Simulation summary

According to scalar-relativistic r²SCAN, the Kr + Sr system (two neutral atoms in free space) (lowest-energy electronic solution found, classical scattering integral over the repulsive part of the pair potential, energy as ECM) (remark: not checked against measurements) has a transport cross section at 100 eV of 5.28 Å², a transport cross section at 300 eV of 3.06 Å², a transport cross section at 1000 eV of 1.55 Å² and a transport cross section at 3000 eV of 0.812 Å².